Computed values

Task: estimate the DD-PBE0 on HSE06 geometries result for V_Hf–V_O in monoclinic HfO₂ [P2₁/c] (charge -3, spin 1/2, on the O site with 3 Hf at a mean 2.08 Å, about C1 symmetry, nucleus: Hf with 6 O at 2.03 to 2.23 Å, with the most spin) (remark: hardly checked against measurements for such a metal; the orbital term is left out, and may be large; the isotropic part lacks core polarization).
Answer: Hf-177 isotropic HFCC 259 MHz and dipolar ¹⁷⁷Hf hyperfine coupling constant T (A∥ = a_iso + 2T) 15.2 MHz